Simulation summary

When hexagonal RbCdCO₃H (P6̄m2) is calculated with SevenNet-0+D3(BJ) (machine-learned potential) (remark: without LO-TO splitting), the ω_max(Γ) is 1548 cm^-1.
We ran WC on LiMnBi (P4/nmm) (remark: not the ground state) and found that its total magnetic moment per atom is 1.44 μB/atom.
When trigonal Ti₂SiWC₄ (P3m1) is calculated with DFT (PBEsol), the ΔEf is 0.07 eV per atom.
When monoclinic C₆H₂Br₄ (P2₁/c) is calculated with mBEEF, the computed minimum direct band gap is 3.899 eV.
When tetragonal YFeCd₅ (P4/mmm) (+0.8% biaxial strain in the (110) plane) is calculated with MACE-MPA-0 (machine-learned potential) (remark: not the ground state), the atomic volume is 23.0 Å³/atom.
When AgCu (P4/mmm) is calculated with DFT (r2SCAN), the compression modulus is 126 GPa.
We ran hybrid DFT (HSE06) on tetragonal Ni₂CuGa (P4/mmm) (remark: doubtful: it includes the strain energy of another functional's geometry) and found that its ΔEf is -0.27 eV per atom.
When tetragonal KTl₂TaSe₄ (I4̄2m) is calculated with PET-OMat-S (machine-learned potential), the wavenumber of the lowest-lying optical phonon at the Brillouin zone centre (negative if imaginary) is 26.48 cm^-1.
Experiment gives unstrained Nb4N3 (tetragonal, I4/mmm) a band gap of 0 eV (a metal, no gap). When gamma-Nb₄N₃ (I4/mmm) (+6.75% shear strain between [001] and [100]) is calculated with DFT (r2SCAN), the computed VBM–CBM gap is 0.00 eV.
When tetragonal Co₃Al₄ (I4/mmm) is calculated with DFT (r2SCAN), the total magnetic moment per atom is 0.52 μB/atom.
We ran DFT (r2SCAN) on VSe (P63/mmc) (+2.4% biaxial strain in the (10-10) plane, other dimensions held) (remark: not the ground state) and found that its maximum spin magnetic moment on a single atom is 2.744 μ_B and its mean in-plane stress σ∥ (positive = tensile) is 4.180 GPa.
We ran DFT (r2SCAN) on Mo4Cr3WMn4Ga4 (P-43m) (on the lattice of Mo4Cr3WMn4Al4) (remark: doubtful) and found that its computed VBM–CBM gap is 0.00 eV.
When SrCu2O2 (I41/amd) is measured, the band gap is 3.2 eV (p-type). When tetragonal SrCu₂O₂ (I4₁/amd) (+2.25% uniaxial strain along [110], other dimensions held) is calculated with hybrid DFT (HSE06), the computed minimum direct band gap is 3.235 eV, the direction-averaged hole mass mh (harmonic mean) is 0.875 m_0, the total energy per atom referenced to zero strain is 1.744 meV per atom and the uniaxial stress (tension positive) is 2.298 GPa.
We ran r2SCAN+rVV10 on orthorhombic AuAg₄ (Immm) and found that its electronic density of states near the Fermi level (within about 0.2 eV) is 0.240 states/eV per atom.
We ran hybrid DFT (HSE06) on tetragonal LaOs₂Zn₂C (P4/mmm) and found that its elastic tensor component C33 is 240.4 GPa, its elastic tensor component C44 is 85.35 GPa, its Poisson's ratio (Voigt–Reuss–Hill average) is 0.259, its polycrystalline P-wave velocity is 5.167 km s⁻¹, its aggregate shear-wave velocity VS is 2.949 km s⁻¹ and its θD from the mean sound velocity is 388.0 K.
When CdAs2 (I4122) is calculated with DFT (r2SCAN), the atomic volume is 25.4 Å³/atom.